DFT results

Zr at the coincidence interface of Rh(111) with β-Si3N4(0001), one solute atom per 1.56 nm², matched at 25:3 surface cells, rotated by 30°, Si3N4 strained by 2% and 2% | r2SCAN (remark: not checked against measurements; an idealized interface, with no sites tried inside the Si3N4) | solute binding energy at the most stable site relative to a substitutional site in bulk Rh, negative if bound -1.19 eV
Mn at the Rh(111)/TaN(0001) coincidence interface with N-terminated WC-type TaN, one solute per 1.00 nm² of interface, lattice-matched at 16:13 surface cells with a 13.9° twist, mismatch strain of 1.5% and 1.5% taken up by TaN | r2SCAN (remark: not checked against measurements; an idealized interface, with no sites tried inside the TaN) | solute binding energy at the most stable site relative to a substitutional site in bulk Rh, negative if bound -0.69 eV
Zn segregant at the O-terminated Rh(111)/SiO₂(0001) coincidence interface (SiO₂ as α-quartz), ground-state interstitial site, one solute per 0.81 nm² of interface, 13:4 surface-cell match, rotation angle 13.9°, SiO₂ under -1.5% and -1.5% in-plane strain | r2SCAN (remark: not checked against measurements; an idealized interface, with no sites tried inside the SiO2) | E_seg relative to a substitutional site in bulk Rh (negative if bound) -0.58 eV
platinum at the [11̄0] tilt Σ11 (113) symmetric coincidence-site-lattice grain boundary in FCC Rh, 0.84 nm² per solute atom | RPBE (remark: the same calculation in r2SCAN missed its lab check) | solute binding energy at the most stable site relative to a substitutional site in bulk Rh, negative if bound -0.10 eV
Pd at the Rh(111)/α-Al₂O₃(0001) coincidence interface with Al-terminated α-Al₂O₃, one solute per 0.75 nm² of interface, lattice-matched at 3:1 surface cells with a 30° twist, mismatch strain of -2.2% and -2.2% taken up by Al₂O₃ | PBEsol (remark: not checked against measurements; an idealized interface, with no sites tried inside the Al2O3; the cell's two interfaces act on each other across the thin layer) | solute binding energy at the most stable site relative to a substitutional site in bulk Rh, negative if bound -0.20 eV